Compound  Space group  Theory  Remark  Magnetic moment [μB/atom]
τ-boride Ni$_{20}$AlB$_{14}$  -  r²SCAN  -  0.0
monoclinic ThSeS  P2$_1$/c  r2SCAN+rVV10  -  0.0
monoclinic Fe$_3$(PO$_4$)$_2$  P2$_1$/c  r2SCAN+U  -  0.0
orthorhombic CsTbCdSe$_3$  Cmcm  r²SCAN  4f moments left out  0.0